Computed values

HSE06 predicts that N on O's site next to a vacancy of O in HfO2 (Pca21) (charge 0, spin 1/2, on the O site with 3 Hf at a mean 2.10 Å and the O site with 4 Hf at a mean 2.18 Å, about C1 symmetry, nucleus: Hf with 5 O at 2.03 to 2.24 Å and 1 N at 2.07 Å, 3.94 Å from the atom with the most spin) (remark: hardly checked against measurements for such a metal; the electron may be partly the host's own; the orbital term is left out, and may be large; the isotropic part lacks core polarization) has a ¹⁷⁷Hf principal hyperfine coupling constant (smallest in magnitude) of 23.1 MHz, an intermediate-magnitude principal value of the ¹⁷⁷Hf hyperfine tensor of 25.5 MHz and a largest-magnitude principal value of the ¹⁷⁷Hf hyperfine tensor of 41.7 MHz.